First-principles data

crystal & symmetry & system & theory & result \\
\hline
triclinic AlInBeTe3Se & #1 & - & r2SCAN & hole effective mass (harmonic mean over directions) 0.370 m_e; modulus of rigidity (Hill average) 22.26 GPa; Hill Young's modulus EH 55.87 GPa; highest zone-center phonon frequency of the computed cell 448.7 cm^-1; E_mix (ref. BeInAlSe4 and BeInAlTe4, both I-4) 11.40 meV per atom; ν_VRH 0.255 \\
rhombohedral FeY2KO6 & #148 & - & r2SCAN & modulus of rigidity (Hill average) 42.53 GPa; Hill Young's modulus EH 106.5 GPa; elastic tensor component C11 180.1 GPa; elastic tensor component C12 68.84 GPa; elastic tensor component C13 10.77 GPa; elastic tensor component C33 129.8 GPa \\
tetragonal ordered Ge0.25Si0.75 & #115 & at 6 GPa & WC & theoretical min. direct gap 0.639 eV \\
hexagonal PdLi5 & #189 & - & optB88-vdW & DOS within ~0.2 eV of EF 0.340 states/eV per atom \\